formula; case; functional; remark; C_Q (e²qQ/h) of ¹⁷O [MHz]
InGaZnO4 (amorphous); "O atom (bonded to 1 In and 2 Ga; 3.48 Å from the defect) at interstitial H (charge -1; as a hydroxyl; nearest metals Ga at 2.5 Å, Ga at 2.7 Å, In at 2.8 Å, Ga at 3.2 Å and Zn at 3.2 Å)"; LAK on r2SCAN geometries; "such values missed their lab check; a learned potential made the glass; it may ionize in a larger cell; metals trap two of the electrons, and in HSE06 such forms are almost never as stable as charge +1; includes a lasting rearrangement of the glass"; 4.66